Calculated properties

Calculations on a neutral Br atom interacting with a neutral Y atom in vacuum (lowest electronic state found, classical scattering by the repulsive part of the potential, by centre-of-mass energy) with scalar-relativistic MP2 (remark: not checked against measurements; less sure, as one determinant describes the pair poorly) yield an elastic momentum-transfer cross section Qm at 100 eV of 4.93 Å², an elastic momentum-transfer cross section Qm at 300 eV of 2.96 Å², an elastic momentum-transfer cross section Qm at 1000 eV of 1.53 Å² and an elastic momentum-transfer cross section Qm at 3000 eV of 0.809 Å².
Calculations on a neutral Sb atom interacting with a neutral I atom in vacuum (lowest electronic state found, classical scattering by the repulsive part of the potential, by centre-of-mass energy) with scalar-relativistic PBE0 (remark: not checked against measurements) yield an elastic momentum-transfer cross section Qm at 100 eV of 5.98 Å², an elastic momentum-transfer cross section Qm at 300 eV of 3.79 Å², an elastic momentum-transfer cross section Qm at 1000 eV of 2.14 Å² and an elastic momentum-transfer cross section Qm at 3000 eV of 1.14 Å².
Calculations on an isolated pair of neutral P and Co atoms (lowest electronic state found, classical scattering by the repulsive part of the potential, by centre-of-mass energy) with scalar-relativistic PBE0 (remark: not checked against measurements) yield an elastic momentum-transfer cross section Qm at 100 eV of 2.83 Å², an elastic momentum-transfer cross section Qm at 300 eV of 1.74 Å², an elastic momentum-transfer cross section Qm at 1000 eV of 0.881 Å² and an elastic momentum-transfer cross section Qm at 3000 eV of 0.410 Å².
With scalar-relativistic PBE0, we obtain for a neutral Pd atom interacting with a neutral Xe atom in vacuum (lowest electronic state found, classical scattering by the repulsive part of the potential, by centre-of-mass energy) (remark: not checked against measurements) an elastic momentum-transfer cross section Qm at 100 eV of 5.37 Å², an elastic momentum-transfer cross section Qm at 300 eV of 3.55 Å², an elastic momentum-transfer cross section Qm at 1000 eV of 2.02 Å² and an elastic momentum-transfer cross section Qm at 3000 eV of 1.09 Å².
With scalar-relativistic CCSD(T), we obtain for a neutral B atom interacting with a neutral Pb atom in vacuum (lowest electronic state found, classical scattering by the repulsive part of the potential, by centre-of-mass energy) (remark: not checked against measurements) an elastic momentum-transfer cross section Qm at 100 eV of 2.90 Å², an elastic momentum-transfer cross section Qm at 300 eV of 1.66 Å² and an elastic momentum-transfer cross section Qm at 1000 eV of 0.802 Å².
With scalar-relativistic LDA, we obtain for a neutral Br atom interacting with a neutral Hf atom in vacuum (lowest electronic state found, classical scattering by the repulsive part of the potential, by centre-of-mass energy) (remark: not checked against measurements) an elastic momentum-transfer cross section Qm at 100 eV of 4.86 Å², an elastic momentum-transfer cross section Qm at 300 eV of 3.09 Å², an elastic momentum-transfer cross section Qm at 1000 eV of 1.73 Å² and an elastic momentum-transfer cross section Qm at 3000 eV of 0.967 Å².
Calculations on an isolated pair of neutral Zr and Nb atoms (lowest electronic state found, classical scattering by the repulsive part of the potential, by centre-of-mass energy) with scalar-relativistic ωB97M-V (remark: not checked against measurements) yield an elastic momentum-transfer cross section Qm at 100 eV of 4.59 Å², an elastic momentum-transfer cross section Qm at 300 eV of 3.03 Å², an elastic momentum-transfer cross section Qm at 1000 eV of 1.69 Å² and an elastic momentum-transfer cross section Qm at 3000 eV of 0.879 Å².
Calculations on a neutral N atom interacting with a neutral Pd atom in vacuum (lowest electronic state found, classical scattering by the repulsive part of the potential, by centre-of-mass energy) with scalar-relativistic ωB97M-V (remark: not checked against measurements) yield an elastic momentum-transfer cross section Qm at 100 eV of 2.46 Å², an elastic momentum-transfer cross section Qm at 300 eV of 1.51 Å², an elastic momentum-transfer cross section Qm at 1000 eV of 0.772 Å² and an elastic momentum-transfer cross section Qm at 3000 eV of 0.345 Å².
With scalar-relativistic LDA, we obtain for an isolated pair of neutral Sc and Lu atoms (lowest electronic state found, classical scattering by the repulsive part of the potential, by centre-of-mass energy) (remark: not checked against measurements) an elastic momentum-transfer cross section Qm at 100 eV of 4.05 Å², an elastic momentum-transfer cross section Qm at 300 eV of 2.55 Å², an elastic momentum-transfer cross section Qm at 1000 eV of 1.42 Å² and an elastic momentum-transfer cross section Qm at 3000 eV of 0.752 Å².
Calculations on a neutral As atom interacting with a neutral I atom in vacuum (lowest electronic state found, classical scattering by the repulsive part of the potential, by centre-of-mass energy) with scalar-relativistic r2SCAN (remark: not checked against measurements) yield an elastic momentum-transfer cross section Qm at 100 eV of 5.04 Å², an elastic momentum-transfer cross section Qm at 300 eV of 3.12 Å², an elastic momentum-transfer cross section Qm at 1000 eV of 1.73 Å² and an elastic momentum-transfer cross section Qm at 3000 eV of 0.903 Å².
Calculations on a neutral O atom interacting with a neutral P atom in vacuum (lowest electronic state found, classical scattering by the repulsive part of the potential, by centre-of-mass energy) with scalar-relativistic r2SCAN (remark: not checked against measurements) yield an elastic momentum-transfer cross section Qm at 100 eV of 2.01 Å², an elastic momentum-transfer cross section Qm at 300 eV of 1.13 Å², an elastic momentum-transfer cross section Qm at 1000 eV of 0.463 Å² and an elastic momentum-transfer cross section Qm at 3000 eV of 0.183 Å².
Calculations on a neutral Na atom interacting with a neutral I atom in vacuum (lowest electronic state found, classical scattering by the repulsive part of the potential, by centre-of-mass energy) with scalar-relativistic r2SCAN (remark: not checked against measurements) yield an elastic momentum-transfer cross section Qm at 100 eV of 3.72 Å², an elastic momentum-transfer cross section Qm at 300 eV of 2.23 Å², an elastic momentum-transfer cross section Qm at 1000 eV of 1.11 Å² and an elastic momentum-transfer cross section Qm at 3000 eV of 0.521 Å².
With scalar-relativistic LDA, we obtain for an isolated pair of neutral Rb and Pt atoms (lowest electronic state found, classical scattering by the repulsive part of the potential, by centre-of-mass energy) (remark: not checked against measurements) an elastic momentum-transfer cross section Qm at 100 eV of 4.94 Å², an elastic momentum-transfer cross section Qm at 300 eV of 3.28 Å², an elastic momentum-transfer cross section Qm at 1000 eV of 1.90 Å² and an elastic momentum-transfer cross section Qm at 3000 eV of 1.05 Å².
Calculations on a neutral Nb atom interacting with a neutral Hg atom in vacuum (lowest electronic state found, classical scattering by the repulsive part of the potential, by centre-of-mass energy) with scalar-relativistic Hartree-Fock (remark: not checked against measurements) yield an elastic momentum-transfer cross section Qm at 100 eV of 5.50 Å², an elastic momentum-transfer cross section Qm at 300 eV of 3.51 Å², an elastic momentum-transfer cross section Qm at 1000 eV of 2.04 Å² and an elastic momentum-transfer cross section Qm at 3000 eV of 1.13 Å².
With scalar-relativistic CCSD(T), we obtain for a neutral Pd atom interacting with a neutral Ba atom in vacuum (lowest electronic state found, classical scattering by the repulsive part of the potential, by centre-of-mass energy) (remark: not checked against measurements) an elastic momentum-transfer cross section Qm at 100 eV of 5.25 Å² and an elastic momentum-transfer cross section Qm at 300 eV of 3.52 Å².
With scalar-relativistic LDA, we obtain for a neutral V atom interacting with a neutral Pt atom in vacuum (lowest electronic state found, classical scattering by the repulsive part of the potential, by centre-of-mass energy) (remark: not checked against measurements) an elastic momentum-transfer cross section Qm at 100 eV of 4.05 Å², an elastic momentum-transfer cross section Qm at 300 eV of 2.68 Å², an elastic momentum-transfer cross section Qm at 1000 eV of 1.55 Å² and an elastic momentum-transfer cross section Qm at 3000 eV of 0.845 Å².
With scalar-relativistic Hartree-Fock, we obtain for a neutral N atom interacting with a neutral Cl atom in vacuum (lowest electronic state found, classical scattering by the repulsive part of the potential, by centre-of-mass energy) (remark: not checked against measurements) an elastic momentum-transfer cross section Qm at 100 eV of 2.04 Å², an elastic momentum-transfer cross section Qm at 300 eV of 1.15 Å², an elastic momentum-transfer cross section Qm at 1000 eV of 0.467 Å² and an elastic momentum-transfer cross section Qm at 3000 eV of 0.182 Å².
With scalar-relativistic MP2, we obtain for a neutral Ar atom interacting with a neutral Te atom in vacuum (lowest electronic state found, classical scattering by the repulsive part of the potential, by centre-of-mass energy) (remark: not checked against measurements) an elastic momentum-transfer cross section Qm at 100 eV of 4.78 Å², an elastic momentum-transfer cross section Qm at 300 eV of 2.83 Å², an elastic momentum-transfer cross section Qm at 1000 eV of 1.42 Å² and an elastic momentum-transfer cross section Qm at 3000 eV of 0.690 Å².
With scalar-relativistic r2SCAN, we obtain for a neutral Fe atom interacting with a neutral Re atom in vacuum (lowest electronic state found, classical scattering by the repulsive part of the potential, by centre-of-mass energy) (remark: not checked against measurements) an elastic momentum-transfer cross section Qm at 100 eV of 3.88 Å², an elastic momentum-transfer cross section Qm at 300 eV of 2.60 Å², an elastic momentum-transfer cross section Qm at 1000 eV of 1.54 Å² and an elastic momentum-transfer cross section Qm at 3000 eV of 0.861 Å².
With scalar-relativistic PBE0, we obtain for a neutral Fe atom interacting with a neutral Nb atom in vacuum (lowest electronic state found, classical scattering by the repulsive part of the potential, by centre-of-mass energy) (remark: not checked against measurements) an elastic momentum-transfer cross section Qm at 100 eV of 3.50 Å², an elastic momentum-transfer cross section Qm at 300 eV of 2.30 Å², an elastic momentum-transfer cross section Qm at 1000 eV of 1.34 Å² and an elastic momentum-transfer cross section Qm at 3000 eV of 0.706 Å².
With scalar-relativistic CCSD(T), we obtain for an isolated pair of neutral Cl and Zn atoms (lowest electronic state found, classical scattering by the repulsive part of the potential, by centre-of-mass energy) (remark: not checked against measurements) an elastic momentum-transfer cross section Qm at 100 eV of 3.19 Å², an elastic momentum-transfer cross section Qm at 300 eV of 1.87 Å², an elastic momentum-transfer cross section Qm at 1000 eV of 0.986 Å² and an elastic momentum-transfer cross section Qm at 3000 eV of 0.471 Å².
With scalar-relativistic MP2, we obtain for a neutral K atom interacting with a neutral Ge atom in vacuum (lowest electronic state found, classical scattering by the repulsive part of the potential, by centre-of-mass energy) (remark: not checked against measurements) an elastic momentum-transfer cross section Qm at 100 eV of 3.83 Å², an elastic momentum-transfer cross section Qm at 300 eV of 2.19 Å², an elastic momentum-transfer cross section Qm at 1000 eV of 1.08 Å² and an elastic momentum-transfer cross section Qm at 3000 eV of 0.531 Å².
Calculations on a neutral P atom interacting with a neutral Rb atom in vacuum (lowest electronic state found, classical scattering by the repulsive part of the potential, by centre-of-mass energy) with scalar-relativistic PBE0 (remark: not checked against measurements) yield an elastic momentum-transfer cross section Qm at 100 eV of 4.00 Å², an elastic momentum-transfer cross section Qm at 300 eV of 2.31 Å², an elastic momentum-transfer cross section Qm at 1000 eV of 1.09 Å² and an elastic momentum-transfer cross section Qm at 3000 eV of 0.512 Å².
With scalar-relativistic MP2, we obtain for a neutral Ar atom interacting with a neutral Hf atom in vacuum (lowest electronic state found, classical scattering by the repulsive part of the potential, by centre-of-mass energy) (remark: not checked against measurements) an elastic momentum-transfer cross section Qm at 100 eV of 4.29 Å², an elastic momentum-transfer cross section Qm at 300 eV of 2.58 Å² and an elastic momentum-transfer cross section Qm at 1000 eV of 1.37 Å².
With scalar-relativistic MP2, we obtain for a neutral He atom interacting with a neutral Lu atom in vacuum (lowest electronic state found, classical scattering by the repulsive part of the potential, by centre-of-mass energy) (remark: not checked against measurements; less sure, as one determinant describes the pair poorly) an elastic momentum-transfer cross section Qm at 100 eV of 1.70 Å², an elastic momentum-transfer cross section Qm at 300 eV of 0.875 Å², an elastic momentum-transfer cross section Qm at 1000 eV of 0.377 Å² and an elastic momentum-transfer cross section Qm at 3000 eV of 0.153 Å².
With scalar-relativistic r2SCAN, we obtain for a neutral Ga atom interacting with a second neutral Ga atom in vacuum (lowest electronic state found, classical scattering by the repulsive part of the potential, by centre-of-mass energy) (remark: not checked against measurements) an elastic momentum-transfer cross section Qm at 100 eV of 3.65 Å², an elastic momentum-transfer cross section Qm at 300 eV of 2.33 Å², an elastic momentum-transfer cross section Qm at 1000 eV of 1.27 Å² and an elastic momentum-transfer cross section Qm at 3000 eV of 0.646 Å².
With scalar-relativistic Hartree-Fock, we obtain for an isolated pair of neutral Cl and Ar atoms (lowest electronic state found, classical scattering by the repulsive part of the potential, by centre-of-mass energy) (remark: not checked against measurements) an elastic momentum-transfer cross section Qm at 100 eV of 3.51 Å², an elastic momentum-transfer cross section Qm at 300 eV of 2.01 Å², an elastic momentum-transfer cross section Qm at 1000 eV of 0.865 Å² and an elastic momentum-transfer cross section Qm at 3000 eV of 0.371 Å².
Calculations on a neutral Zn atom interacting with a neutral Tl atom in vacuum (lowest electronic state found, classical scattering by the repulsive part of the potential, by centre-of-mass energy) with scalar-relativistic LDA (remark: not checked against measurements) yield an elastic momentum-transfer cross section Qm at 100 eV of 4.77 Å², an elastic momentum-transfer cross section Qm at 300 eV of 3.09 Å², an elastic momentum-transfer cross section Qm at 1000 eV of 1.73 Å² and an elastic momentum-transfer cross section Qm at 3000 eV of 0.963 Å².
With scalar-relativistic r2SCAN, we obtain for a neutral O atom interacting with a neutral Lu atom in vacuum (lowest electronic state found, classical scattering by the repulsive part of the potential, by centre-of-mass energy) (remark: not checked against measurements) an elastic momentum-transfer cross section Qm at 100 eV of 2.67 Å², an elastic momentum-transfer cross section Qm at 300 eV of 1.69 Å², an elastic momentum-transfer cross section Qm at 1000 eV of 0.892 Å² and an elastic momentum-transfer cross section Qm at 3000 eV of 0.435 Å².
Calculations on an isolated pair of neutral B and Ge atoms (lowest electronic state found, classical scattering by the repulsive part of the potential, by centre-of-mass energy) with scalar-relativistic LDA (remark: not checked against measurements) yield an elastic momentum-transfer cross section Qm at 100 eV of 2.03 Å², an elastic momentum-transfer cross section Qm at 300 eV of 1.10 Å², an elastic momentum-transfer cross section Qm at 1000 eV of 0.499 Å² and an elastic momentum-transfer cross section Qm at 3000 eV of 0.199 Å².
With scalar-relativistic MP2, we obtain for a neutral B atom interacting with a neutral F atom in vacuum (lowest electronic state found, classical scattering by the repulsive part of the potential, by centre-of-mass energy) (remark: not checked against measurements) an elastic momentum-transfer cross section Qm at 100 eV of 1.14 Å², an elastic momentum-transfer cross section Qm at 300 eV of 0.619 Å², an elastic momentum-transfer cross section Qm at 1000 eV of 0.218 Å² and an elastic momentum-transfer cross section Qm at 3000 eV of 0.0709 Å².
With scalar-relativistic Hartree-Fock, we obtain for a neutral Pd atom interacting with a neutral Cs atom in vacuum (lowest electronic state found, classical scattering by the repulsive part of the potential, by centre-of-mass energy) (remark: not checked against measurements) an elastic momentum-transfer cross section Qm at 100 eV of 5.39 Å², an elastic momentum-transfer cross section Qm at 300 eV of 3.58 Å², an elastic momentum-transfer cross section Qm at 1000 eV of 2.05 Å² and an elastic momentum-transfer cross section Qm at 3000 eV of 1.10 Å².